formula & space group & case & functional & result \\
\hline
Mg$_{8}$ZnN$_{6}$ & P6$_{3}$/mcm & - & AMSET without the carriers' screening of phonons (r2SCAN's bands fitted to HSE06's, with spin-orbit coupling) & POP share of the total electron scattering rate at 600 K (pure crystal) 100 %; AMSET peak σS² along the most favourable axis divided by σS² along the least favourable axis at equal n-type doping and 600 K 1.2; maximum n-type power factor along the best axis at 600 K (AMSET) 3.0 μW/(cm K²); electrical conductivity at an electron concentration of 10¹⁹ cm⁻³ and 600 K (AMSET) 82 S/cm; μ$_{e}$ (n = 10¹⁹ cm⁻³, 600 K, AMSET) 51 cm²/Vs \\
LiBC$_{4}$N$_{4}$ & P-43m & - & AMSET without the carriers' screening of phonons (r2SCAN's bands fitted to HSE06's, with spin-orbit coupling) & POP share of the total electron scattering rate at 600 K (pure crystal) 94 %; AMSET peak σS² along the most favourable axis divided by σS² along the least favourable axis at equal n-type doping and 600 K 1.0; maximum n-type power factor along the best axis at 600 K (AMSET) 5.0 μW/(cm K²); electrical conductivity at an electron concentration of 10¹⁹ cm⁻³ and 600 K (AMSET) 1 S/cm; μ$_{e}$ (n = 10¹⁹ cm⁻³, 600 K, AMSET) 1 cm²/Vs \\
NaNiIO6 & P312 & - & AMSET without the carriers' screening of phonons (r2SCAN's bands fitted to HSE06's, with spin-orbit coupling) & POP share of the total electron scattering rate at 600 K (pure crystal) 95 %; AMSET peak σS² along the most favourable axis divided by σS² along the least favourable axis at equal n-type doping and 600 K 2.7; maximum n-type power factor along the best axis at 600 K (AMSET) 3.1 μW/(cm K²); electrical conductivity at an electron concentration of 10¹⁹ cm⁻³ and 600 K (AMSET) 1 S/cm; μ$_{e}$ (n = 10¹⁹ cm⁻³, 600 K, AMSET) 1 cm²/Vs \\
Na$_{2}$AuSb & Cmcm & - & AMSET without the carriers' screening of phonons (r2SCAN's bands fitted to HSE06's, with spin-orbit coupling) & POP share of the total electron scattering rate at 600 K (pure crystal) 95 %; AMSET peak σS² along the most favourable axis divided by σS² along the least favourable axis at equal n-type doping and 600 K 6.9; maximum n-type power factor along the best axis at 600 K (AMSET) 37.1 μW/(cm K²); electrical conductivity at an electron concentration of 10¹⁹ cm⁻³ and 600 K (AMSET) 114 S/cm; μ$_{e}$ (n = 10¹⁹ cm⁻³, 600 K, AMSET) 71 cm²/Vs \\
Hf$_{2}$ZrN$_{4}$ & Cmcm & - & AMSET without the carriers' screening of phonons (r2SCAN's bands fitted to HSE06's, with spin-orbit coupling) & POP share of the total electron scattering rate at 600 K (pure crystal) 97 %; AMSET peak σS² along the most favourable axis divided by σS² along the least favourable axis at equal n-type doping and 600 K 2.3; maximum n-type power factor along the best axis at 600 K (AMSET) 10.6 μW/(cm K²); electrical conductivity at an electron concentration of 10¹⁹ cm⁻³ and 600 K (AMSET) 42 S/cm; μ$_{e}$ (n = 10¹⁹ cm⁻³, 600 K, AMSET) 27 cm²/Vs \\
tetradymite-type Bi$_{2}$Te$_{2}$Se & - & temperature: 600, bands: hse06, carriers: electrons, doping: 19 & AMSET without the carriers' screening of phonons (r2SCAN's bands fitted to HSE06's, with spin-orbit coupling) & POP share of the total electron scattering rate at 600 K (pure crystal) 89 %; inverse electron lifetime due to polar phonons in the impurity-free crystal at 600 K 73.5 per ps; electrical conductivity at an electron concentration of 10¹⁹ cm⁻³ and 600 K (AMSET) 175 S/cm; AMSET thermopower at n = 10¹⁹ cm⁻³ and T = 600 K -199 uV/K \\
ZnGaAlO$_{4}$ & Imma & - & AMSET without the carriers' screening of phonons (r2SCAN's bands fitted to HSE06's, with spin-orbit coupling) & POP share of the total electron scattering rate at 600 K (pure crystal) 98 %; AMSET peak σS² along the most favourable axis divided by σS² along the least favourable axis at equal n-type doping and 600 K 1.0; maximum n-type power factor along the best axis at 600 K (AMSET) 1.9 μW/(cm K²); electrical conductivity at an electron concentration of 10¹⁹ cm⁻³ and 600 K (AMSET) 41 S/cm; μ$_{e}$ (n = 10¹⁹ cm⁻³, 600 K, AMSET) 26 cm²/Vs \\
SrGa$_{2}$S$_{4}$ & Cccm & - & AMSET without the carriers' screening of phonons (r2SCAN's bands fitted to HSE06's, with spin-orbit coupling) & POP share of the total electron scattering rate at 600 K (pure crystal) 100 %; AMSET peak σS² along the most favourable axis divided by σS² along the least favourable axis at equal n-type doping and 600 K 3.8; maximum n-type power factor along the best axis at 600 K (AMSET) 7.7 μW/(cm K²); electrical conductivity at an electron concentration of 10¹⁹ cm⁻³ and 600 K (AMSET) 18 S/cm; μ$_{e}$ (n = 10¹⁹ cm⁻³, 600 K, AMSET) 11 cm²/Vs \\
RbCuHfSe3 & P21/m & - & AMSET without the carriers' screening of phonons (r2SCAN's bands fitted to HSE06's, with spin-orbit coupling) & POP share of the total electron scattering rate at 600 K (pure crystal) 98 %; AMSET peak σS² along the most favourable axis divided by σS² along the least favourable axis at equal n-type doping and 600 K 366.8; maximum n-type power factor along the best axis at 600 K (AMSET) 14.6 μW/(cm K²); electrical conductivity at an electron concentration of 10¹⁹ cm⁻³ and 600 K (AMSET) 9 S/cm; μ$_{e}$ (n = 10¹⁹ cm⁻³, 600 K, AMSET) 6 cm²/Vs \\
Cu$_{2}$GaBS$_{4}$ & I-4 & - & AMSET without the carriers' screening of phonons (r2SCAN's bands fitted to HSE06's, with spin-orbit coupling) & POP share of the total electron scattering rate at 600 K (pure crystal) 93 %; AMSET peak σS² along the most favourable axis divided by σS² along the least favourable axis at equal n-type doping and 600 K 1.2; maximum n-type power factor along the best axis at 600 K (AMSET) 26.6 μW/(cm K²); electrical conductivity at an electron concentration of 10¹⁹ cm⁻³ and 600 K (AMSET) 62 S/cm; μ$_{e}$ (n = 10¹⁹ cm⁻³, 600 K, AMSET) 39 cm²/Vs \\
AgCd$_{2}$AlS$_{4}$ & I-4 & - & AMSET without the carriers' screening of phonons (r2SCAN's bands fitted to HSE06's, with spin-orbit coupling) & POP share of the total electron scattering rate at 600 K (pure crystal) 95 %; AMSET peak σS² along the most favourable axis divided by σS² along the least favourable axis at equal n-type doping and 600 K 1.1; maximum n-type power factor along the best axis at 600 K (AMSET) 3.6 μW/(cm K²); electrical conductivity at an electron concentration of 10¹⁹ cm⁻³ and 600 K (AMSET) 78 S/cm; μ$_{e}$ (n = 10¹⁹ cm⁻³, 600 K, AMSET) 49 cm²/Vs \\
B3 AlP & - & - & AMSET without the carriers' screening of phonons (r2SCAN's bands fitted to HSE06's, with spin-orbit coupling) & POP share of the total electron scattering rate at 600 K (pure crystal) 87 %; AMSET peak σS² along the most favourable axis divided by σS² along the least favourable axis at equal n-type doping and 600 K 1.0; maximum n-type power factor along the best axis at 600 K (AMSET) 21.8 μW/(cm K²); electrical conductivity at an electron concentration of 10¹⁹ cm⁻³ and 600 K (AMSET) 107 S/cm; μ$_{e}$ (n = 10¹⁹ cm⁻³, 600 K, AMSET) 67 cm²/Vs \\